Simulation summary

* InAl3O6 in Cm, -0.8% biaxial strain in the (001) plane: PBEsol a-axis lattice constant 10.96 Å, b 2.946 Å, lattice parameter c 6.378 Å, crystallographic density D_x 4.879 g cm⁻³, mean nearest-neighbour distance 1.870 Å, minimum distance from In to its nearest neighbors 2.011 Å
* trigonal MoSeTe in P-3m1: PBE+D3(BJ) a-axis lattice constant 3.387 Å, lattice parameter c 13.23 Å, crystallographic density D_x 7.644 g cm⁻³, mean nearest-neighbour distance 2.597 Å
* LaGaO3 in Imma, -0.75% biaxial strain in the (010) plane: PBEsol a-axis lattice constant 5.425 Å, b 7.790 Å, lattice parameter c 5.489 Å, crystallographic density D_x 7.347 g cm⁻³, mean nearest-neighbour distance 2.046 Å, minimum distance from La to its nearest neighbors 2.367 Å; vs measured: unstrained LaGaO3 (perovskite, Pnma): density = 7.208 g/cm³ (from unit-cell volume)
* trigonal La3Al2GaO9 (lanthanum aluminum gallium oxide) in P-3m1: PBE a-axis lattice constant 5.436 Å, lattice parameter c 6.661 Å, crystallographic density D_x 6.666 g cm⁻³, mean nearest-neighbour distance 2.066 Å
* monoclinic CsBaSb4 (cesium barium antimonide) in Pm, biaxial ε_∥ = +1%, (100) plane: PBE a-axis lattice constant 5.440 Å, b 4.359 Å, lattice parameter c 10.70 Å, crystallographic density D_x 5.035 g cm⁻³, mean nearest-neighbour distance 3.183 Å, minimum distance from Ba to its nearest neighbors 3.509 Å
* hexagonal HgZnSe2 (mercury zinc selenide) in P6_3mc: PBEsol a-axis lattice constant 4.152 Å, lattice parameter c 13.70 Å, crystallographic density D_x 6.883 g cm⁻³, mean nearest-neighbour distance 2.499 Å
* FeSi-type CrSi, uniaxially strained by +1.5% along [111]: PBEsol a-axis lattice constant 4.559 Å, crystallographic density D_x 5.613 g cm⁻³, mean nearest-neighbour distance 2.291 Å, minimum distance from Si to its nearest neighbors 2.285 Å, distance from silicon to the furthest atom in its first coordination sphere 2.847 Å, average strain perpendicular to the loading direction -0.363 %; vs measured: unstrained CrSi (B20 (FeSi type), P213): a = 4.629 Å (X-ray diffraction); unstrained CrSi (B20, P213): density = 5.38 g/cm³
* cubic Ga3AlN4 (gallium aluminum nitride) in P-43m, uniaxially strained by -1% along [111]: PBE a-axis lattice constant 4.502 Å, crystallographic density D_x 5.319 g cm⁻³, mean nearest-neighbour distance 1.923 Å, minimum distance from N to its nearest neighbors 1.897 Å, distance from nitrogen to the furthest atom in its first coordination sphere 1.967 Å, average strain perpendicular to the loading direction 0.170 %
* trigonal Ge2Sc2Te5 in P-3m1, uniaxially strained by -0.5% along [1-100]: rev-vdW-DF2 a-axis lattice constant 4.155 Å, lattice parameter c 17.08 Å, crystallographic density D_x 5.661 g cm⁻³, mean nearest-neighbour distance 2.913 Å, minimum distance from Te to its nearest neighbors 2.840 Å, distance from tellurium to the furthest atom in its first coordination sphere 3.065 Å
* trigonal AgCuAl3 intermetallic in P3m1, biaxial ε_∥ = -0.8%, (0001) plane: PBEsol a-axis lattice constant 4.196 Å, lattice parameter c 15.60 Å, crystallographic density D_x 5.287 g cm⁻³, mean nearest-neighbour distance 2.504 Å, minimum distance from Al to its nearest neighbors 2.438 Å, distance from aluminum to the furthest atom in its first coordination sphere 3.216 Å
* orthorhombic HfZrO4 (hafnium zirconium oxide) in Pmmn, biaxial ε_∥ = +0.8%, (001) plane: PBE a-axis lattice constant 3.634 Å, b 3.634 Å, lattice parameter c 10.48 Å, crystallographic density D_x 8.010 g cm⁻³, mean nearest-neighbour distance 2.079 Å, minimum distance from O to its nearest neighbors 2.074 Å
* tetragonal Ti2TaNbRu4 intermetallic in P4/mmm: PBEsol a-axis lattice constant 4.375 Å, lattice parameter c 6.197 Å, crystallographic density D_x 10.83 g cm⁻³, mean nearest-neighbour distance 2.678 Å, minimum distance from Ru to its nearest neighbors 2.675 Å, distance from ruthenium to the furthest atom in its first coordination sphere 2.687 Å
* monoclinic Lu3InN4 (lutetium indium nitride) in C2/m, C2/m-type order, 42% pairs of dissimilar atoms: PBEsol a-axis lattice constant 10.97 Å, b 3.334 Å, lattice parameter c 5.756 Å, crystallographic density D_x 11.13 g cm⁻³, mean nearest-neighbour distance 2.334 Å
* rhombohedral Cd5ZnS6 (cadmium zinc sulfide) in R3: PBEsol a-axis lattice constant 7.047 Å, lattice parameter c 19.90 Å, crystallographic density D_x 4.772 g cm⁻³, mean nearest-neighbour distance 2.439 Å, minimum distance from Zn to its nearest neighbors 2.343 Å, distance from zinc to the furthest atom in its first coordination sphere 2.349 Å
* ZnGePAs in I212121: PBE a-axis lattice constant 5.595 Å, b 5.643 Å, lattice parameter c 11.12 Å, crystallographic density D_x 4.613 g cm⁻³, mean nearest-neighbour distance 2.404 Å, minimum distance from Ge to its nearest neighbors 2.381 Å
* orthorhombic Tm3Co3Ga8 intermetallic in Immm: PBE a-axis lattice constant 4.097 Å, b 9.619 Å, lattice parameter c 12.05 Å
* monoclinic GeNi3PtSi3 in Pm, uniaxially strained by +3% along [100]: PBEsol a-axis lattice constant 5.423 Å, b 3.360 Å, lattice parameter c 5.727 Å, crystallographic density D_x 8.404 g cm⁻³, mean nearest-neighbour distance 2.326 Å, minimum distance from Ge to its nearest neighbors 2.363 Å
* Ag2NiSn in Pm: PBE a-axis lattice constant 5.586 Å, b 4.483 Å, lattice parameter c 5.633 Å, crystallographic density D_x 9.329 g cm⁻³, mean nearest-neighbour distance 2.672 Å, β (conventional cell) 97.12 deg
* rhombohedral Sr2N (strontium nitride) in R-3m, uniaxially strained by +1% along [0001]: PBEsol a-axis lattice constant 3.796 Å, lattice parameter c 20.87 Å, crystallographic density D_x 3.619 g cm⁻³, mean nearest-neighbour distance 2.583 Å, minimum distance from N to its nearest neighbors 2.583 Å, distance from nitrogen to the furthest atom in its first coordination sphere 2.583 Å; vs measured: unstrained Sr2N (R-3m): density = 3.547 g/cm³ (X-ray); unstrained Sr2N (anti-CdCl2 type, R-3m): a = 3.857, c = 20.696 Å (neutron powder diffraction)
* orthorhombic AsPSnZn in I2_12_12_1, uniaxially strained by +0.75% along [001]: PBEsol a-axis lattice constant 5.695 Å, b 5.724 Å, lattice parameter c 11.60 Å, crystallographic density D_x 5.092 g cm⁻³, mean nearest-neighbour distance 2.430 Å, minimum distance from As to its nearest neighbors 2.451 Å
* SnSi4C5 in R3m: PBE a-axis lattice constant 3.193 Å, lattice parameter c 39.43 Å, crystallographic density D_x 4.165 g cm⁻³, mean nearest-neighbour distance 1.912 Å, minimum distance from Sn to its nearest neighbors 2.064 Å, distance from tin to the furthest atom in its first coordination sphere 2.215 Å
* AgAl3 in C2/m: PBE a-axis lattice constant 9.528 Å, b 2.895 Å, lattice parameter c 4.960 Å, crystallographic density D_x 4.651 g cm⁻³, mean nearest-neighbour distance 2.853 Å, β (conventional cell) 99.83 deg
* monoclinic Ni3Cu4 intermetallic in C2/m, uniaxially strained by +0.5% along [010]: PBEsol a-axis lattice constant 8.250 Å, b 2.501 Å, lattice parameter c 7.463 Å, crystallographic density D_x 9.325 g cm⁻³, mean nearest-neighbour distance 2.463 Å, minimum distance from Ni to its nearest neighbors 2.439 Å
* rhombohedral Zr4MoC5 (zirconium molybdenum carbide) in R-3m: r2SCAN a-axis lattice constant 3.278 Å, lattice parameter c 40.13 Å, crystallographic density D_x 6.947 g cm⁻³, mean nearest-neighbour distance 2.305 Å, minimum distance from Mo to its nearest neighbors 2.238 Å, distance from molybdenum to the furthest atom in its first coordination sphere 2.238 Å